Simulation summary

TaTiCo6 (P-6m2) (on the lattice of TaVCo6) was studied in DFT-PBEsol, where its density of states within about 0.2 eV of the Fermi energy equals 1.145 states/eV per atom. Within DFT-r2SCAN, ScInO3 (Pm-3m) is found to have a density of states within about 0.2 eV of the Fermi energy of 0.403 states/eV per atom. Pd3Ge2 (P-6m2) was studied in DFT-PBEsol, where its density of states within about 0.2 eV of the Fermi energy equals 0.500 states/eV per atom. A15 V3Sn (Pm-3n) (+1.5% biaxial strain in the (001) plane, other dimensions held) was studied in DFT-PBE, where its density of states within about 0.2 eV of the Fermi energy equals 1.495 states/eV per atom, its strain energy equals 6.733 meV atom⁻¹ and its average in-plane normal stress (+ tensile, − compressive) equals 4.871 GPa. GdAu2 (P6/mmm) (P = 3 GPa) was studied in LDA+U, where its density of states within about 0.2 eV of the Fermi energy equals 0.665 states/eV per atom, its spin polarization P close to the Fermi level equals -1.96 % and its maximum local spin moment equals 6.981 μ_B. TiAgAl2 (P4/mmm) was studied in revPBE, where its density of states within about 0.2 eV of the Fermi energy equals 0.495 states/eV per atom and its average vF equals 4.490 10⁵ m/s. Within DFT-r2SCAN, NiCuAl (F-43m) is found to have a density of states within about 0.2 eV of the Fermi energy of 0.478 states/eV per atom and an average vF of 7.270 10⁵ m/s. Within DFT-PBEsol, Co4GeSi (P-6m2) is found to have a density of states within about 0.2 eV of the Fermi energy of 0.978 states/eV per atom. Within rev-vdW-DF2, Ge2Ga2Te5 (P-3m1) (-1.5% biaxial strain parallel to (0001)) (remark: doubtful) is found to have a density of states within about 0.2 eV of the Fermi energy of 0.409 states/eV per atom and a strain energy of 3.240 meV atom⁻¹. Ta2B (P-3m1) was studied in DFT-r2SCAN, where its density of states within about 0.2 eV of the Fermi energy equals 0.662 states/eV per atom and its average vF equals 4.237 10⁵ m/s. An isolated sheet of RhO2 (in-plane strain: -1%, biaxial) was studied in DFT-PBE, where its density of states within about 0.2 eV of the Fermi energy equals 0.992 states/eV per atom, its strain energy equals 3.237 meV atom⁻¹ and its average in-plane stress (tensile positive) equals -1.842 N/m. NiGe (Pm-3m) was studied in DFT-r2SCAN, where its density of states within about 0.2 eV of the Fermi energy equals 0.449 states/eV per atom and its average vF equals 7.068 10⁵ m/s.